First-principles data

At the r2SCAN+rVV10 level, a surface Si atom (bonded to 4 Si, and to Hf of the adsorbate; 1.6 Å below the adsorbate-free surface's top heavy atom) beside reacted HfCl4 (split into Cl2Hf (on Si) and 2 × Cl (on Si)) on pristine p(2×2)-reconstructed Si(100) with buckled dimers (areal coverage of 0.85 per square nanometer) (remark: other products may be lower) shows a lower end of the Si–Si bond-length range of 2.32 Å, a largest bonded Si–Si distance of 2.43 Å and a bond length between surface Si and adsorbate Hf of 2.97 Å.